First-principles data

Compound, Symmetry, Theory, Volume [Å³/atom]
Sc₂NiPt, Amm2, r2SCAN meta-GGA, 17.6